Formula; System; Method; Remark; Hf 4f7/2 core-level shift with respect to the substrate line [eV]; ΔBE_initial(Hf 4f7/2) vs. substrate peak [eV]; ΔBE_final(Hf 4f7/2) vs. substrate peak [eV]
bare monoclinic HfO2(-111); "surface Hf atom (bonded to 6 O, and to F of the adsorbate; 0.9 Å below the adsorbate-free surface's top heavy atom) beside intact adsorbed ClF3, coverage 0.76 per nm²"; r2SCAN ΔSCF on r2SCAN+rVV10 geometries; "its lab check passed, but had no case like this; at best metastable, as a reacted form is lower; less sure for a transition metal in a compound"; -0.04; -0.21; 0.17